DFT results

According to PBEsol, CdCs₂O₄Ti [I4̄, tetragonal] has a G_VRH of 11.60 GPa, a Young's modulus E in the Hill approximation of 32.17 GPa, an elastic stiffness constant C11 of 94.14 GPa, an elastic stiffness constant C12 of 29.80 GPa and an elastic stiffness constant C13 of 43.60 GPa. According to MACE-MPA-0 (machine-learned potential), Al₄CuNi₂Pt [P4mm, tetragonal] has a G_VRH of 49.29 GPa, a Young's modulus E in the Hill approximation of 134.7 GPa, an elastic stiffness constant C11 of 201.7 GPa, an elastic stiffness constant C12 of 148.8 GPa, an elastic stiffness constant C13 of 158.1 GPa and an elastic stiffness constant C33 of 183.1 GPa.